Calculated properties

formula; space group; case; functional; remark; result
a-In–Ga–Zn–O with cation ratio In:Ga:Zn = 5:1:3; -; "In atom (with a share of the trapped electrons; neighbours O at 2.11, 2.19, 2.20 and 2.22 Å; nearest metal In at 2.96 Å; 1.9 Å from the defect) at an O vacancy (charge 0; the missing O was bonded to 4 In; nearest metals In at 1.8 Å, In at 1.9 Å, In at 1.9 Å, In at 3.6 Å and In at 3.7 Å)"; HSE06 on r2SCAN geometries; "such values missed their lab check, which had only other elements; a learned potential made the glass"; "quadrupole coupling C_Q of ¹¹⁵In 256 MHz; field-gradient asymmetry η 0.72"
α-cristobalite SiO2(101) surface with 4.9 single silanol groups per nm²; -; "band of the Si-O stretch of OH bonded to Hf and Si (mixed with the torsion of OH bonded to Si; 2 modes per cell) at the reacting site before the step Hf-O-H* + AlMe3 → Hf-O-AlMe2* + CH4 (earlier: HfCl4 binds at O-H and loses Cl as HCl, then H2O replaces the grafted group's Cl with OH, releasing HCl (three times)), cell area 1.6 nm²"; r2SCAN+rVV10; not checked against measurements; infrared intensity (per cell, field normal to the surface) 31 km/mol
zinc blende gallium(III) phosphide; -; point defect As_Ga, spin state with total moment 1 μB for defect charge +1 and 0 μB for defect charge 0; HSE; -; "mass-weighted displacement ΔQ between the charge states (+1/0) 1.36 amu^½ Å; largest displacement of an atom between the charge states (+1/0) 0.09 Å"
BH3* → BH2* + H* on Mo(110) already carrying 4.5 × 10¹⁴ N(CH3)2/cm²; -; surface cell area 1.12 nm²; harmonic transition-state theory on RPBE//rev-vdW-DF2; "the layer rearranges into a higher form than its reference, and a lower one may exist; any barrier to entering the layer is left out"; log10 of the reaction probability per collision from the gas (300 °C, if the layer doesn't block it) 0.0
ordered Ga0.25Al0.75P; P-43m; point defect Mn_Ga, ordered structure, atoms exchanged with the bulk elements; HSE; "a hybrid suits this metal reservoir poorly; not checked against measurements"; "formation energy with Fermi level in mid gap 0.17 eV; most stable charge with Fermi level in mid gap -1 e; formation energy with Fermi level at valence band top (charge +1) 0.71 eV; formation energy with Fermi level at valence band top (charge 0) 0.85 eV; formation energy with Fermi level at valence band top (charge -1) 1.32 eV"
Cr_1 on Al(111); -; -; transition-state theory on r2SCAN+rVV10; "this method missed its lab check on barriers; only a scale, as the barrier is under 3 kT"; "rate per path of hopping in the easiest direction (25 °C) 7.4e+11 s⁻¹; rate per path of hopping in the easiest direction (100 °C) 9.2e+11 s⁻¹; rate per path of hopping in the easiest direction (250 °C) 1.2e+12 s⁻¹; rate per path of hopping in the easiest direction (400 °C) 1.4e+12 s⁻¹"
hafnium orthosilicate; I41/amd; (P_Si–Al_Si) defect complex, charge +1, spin 1/2, about Cs symmetry, nucleus: Hf with 8 O at 2.10 to 2.33 Å, 2.33 Å from the atom with the most spin; r2SCAN on HSE06 geometries; -; net spin on the atom (in its Voronoi cell) -0.009 electrons
gas-phase electron-impact dissociative ionization e + ZrCl4(C2H4) → ZrCl4⁺ + C2H4 + 2e; -; -; CCSD(T)//ωB97X-D3(BJ); not checked against measurements; thermochemical threshold energy at 0 K 11.58 eV
hafnium diboride; P6/mmm; lithium diffusing interstitially; r²SCAN; -; "Bader charge of Li (in the lowest state) 0.75 e; magnetic moment of Li (in the lowest state) 0 μB; relaxation volume (in the lowest state) 9.5 Å³; shortest Li-B distance (in the lowest state) 1.87 Å; shortest Li-Hf distance (in the lowest state) 2.02 Å"
Sb substitutional at the Se site of freestanding single-layer 1T-ZrSe2; -; -; HSE; "a lower bound, as the guest's own compounds aren't counted; not checked against measurements"; "formation energy when neutral (Zr-rich, with Sb from solid Sb) 0.61 eV; formation energy when neutral (Se-rich, with Sb from solid Sb) 2.96 eV"
rhombohedral lanthanum aluminum oxide; R-3c; (N_O–Ca_La) defect complex, lowest-energy configuration for each charge state; HSE; "its two charges lie on unlike sites or axes; not checked against measurements"; transition level above valence band (+4/+3) 0.57 eV
reaction Ta(CH3)3Cl2* → Ta(CH3)2Cl2* + CH3* on Al-terminated Al3Ta(110) precovered with 7.2 CH3 per nm²; -; surface cell area 1.4 nm²; harmonic transition-state theory on rev-vdW-DF2; "this method missed its lab check on clean surfaces' barriers; the layer has a lower arrangement that the search missed; the barrier may be too high, as the path starts above the reactants' lowest state; the layer rearranges into a higher form than its reference, and a lower one may exist; a lower path may have been missed; only an estimate, as no saddle converged; may be too fast, as any rise to the separated fragments isn't counted; DFT didn't follow the whole path"; "log10 of the forward rate constant in s⁻¹ (200 °C) -1.9; log10 of the forward rate constant in s⁻¹ (300 °C) 0.6; log10 of the forward rate constant in s⁻¹ (400 °C) 2.4; log10 of the reaction probability per collision from the gas (300 °C, if the layer doesn't block it) -13.9"